Computed values

Calculations on a sheet of Bi4Sb2S2Te7 [P1] (2 layers) with TASK (remark: doubtful) yield an E_vac − E_CBM of 4.5 eV.
Calculations on the (110) La4YGa5 surface [#123] (7.8-Å-thick slab) with HSE yield a density of states within about 0.2 eV of the Fermi energy of 0.823 states/eV per atom.
With PET-MAD-S 1.6 (machine-learned potential), we obtain for TaSn2 [P6422] a formation enthalpy of 0.1 eV atom⁻¹.
Calculations on the (11-20) Ca2Mg2Cu surface [#166] (10.4-Å-thick slab) with HISS yield a density of states within about 0.2 eV of the Fermi energy of 0.587 states/eV per atom.